a-SiO2 slab with 4.1 surface OH per nm², reaction OH* + PhSH → SPh* + H2O (PhSH = benzenethiol), slab cell with a surface area of 1.45 nm²
functional: r2SCAN+rVV10
remark: one patch of a glass that a learned potential made; the slab has a lower form
H-O distance at the transition state (a bond that the reaction forms): 1.03 Å
Si-S distance at the transition state (a bond that the reaction forms): 2.59 Å
S-H distance at the transition state (a bond that the reaction breaks): 1.93 Å
Si-O distance at the transition state (a bond that the reaction breaks): 1.78 Å
lower bound on the transition state's imaginary frequency: 200 cm-1
zero-point correction to the transition-state energy (relative to the separated reactants): 0.06 eV

amorphous Si3N4 with 4.3 NH2 and 4.3 NH per nm², reaction N-H* + APTES → N-Si(OEt)2(C3H8N)* + EtOH (APTES = (3-aminopropyl)triethoxysilane), 1.16 nm² cell
functional: r2SCAN+rVV10
remark: one patch of a glass that a learned potential made; the slab has a lower form
H-O distance at the transition state (a bond that the reaction forms): 1.31 Å
Si-N distance at the transition state (a bond that the reaction forms): 1.76 Å
N-H distance at the transition state (a bond that the reaction breaks): 1.21 Å
Si-O distance at the transition state (a bond that the reaction breaks): 2.09 Å
lower bound on the transition state's imaginary frequency: 459 cm-1